r²SCAN+U with independent particles and r²SCAN+U's gap predicts that Ag2CoFeO4 (R-3m) (gap: own, wavelength: 193, thickness: 500) has an absorption coefficient at 193 nm of 105.65 per μm, a limiting solar efficiency of a film 500 nm thick of 21.5 % and an electronic permittivity by independent particles of 7.89.